Computed values

We ran r2SCAN-D4//ωB97X-D3(BJ) on the gas-phase DEA channel TiO(OH) + e⁻ → TiO⁻ + OH (remark: not checked against measurements) and found that its thermochemical threshold energy at 0 K is 3.60 eV.
We ran r2SCAN+rVV10//rev-vdW-DF2 on the reaction H2* → 2 H* on Ru(10-15) precovered with 5.9 C2H5 per nm² (1.35 nm² cell) (remark: the same calculation in rev-vdW-DF2 missed its lab check on clean surfaces' barriers; the layer rearranges into a lower form than its reference; it may split as it lands; the barrier may be too high, as the path starts above the reactants' lowest state; counts from the reactant's rearranged layer; the top may be too high, as its layer is in a higher form than the reactant's; the search may have missed a lower arrangement of the layer) and found that its activation barrier from the adsorbed reactant is 0.63 eV.
We ran DFT (PBEsol) on Mg(i) in C (Fd-3m, No. 227) (in the lowest-energy configuration along its migration path) (remark: the same calculation in r2SCAN missed its lab check) and found that its isotropic principal value of the elastic dipole (positive if it expands the crystal) (charge +2, Fermi level at the valence band top) is 40.4 eV.
When an O atom (neighbours Zn at 1.99 Å (which has 4 O), In at 2.04 Å (4 O), In at 2.10 Å (5 O); 2.31 Å from the defect) at an O vacancy (charge +2; the missing O was bonded to 2 In, 1 Ga and 1 Zn; nearest metals In at 2.3 Å, Zn at 2.4 Å, In at 2.4 Å, Ga at 2.7 Å and Zn at 3.2 Å) in a-InGaZnO4 (cooling rate 3 K/ps) is calculated with r2SCAN meta-GGA (remark: not checked against measurements; a learned potential made the glass; without the cell's charged background, about 0.2 eV higher per unit of positive charge; with the core hole its sign may differ), the initial-state O 1s binding-energy shift (relative to its element's mean in the defect-free film) is 0.55 eV and the initial-state O 1s binding-energy shift (relative to the same atom without the defect) is 0.79 eV.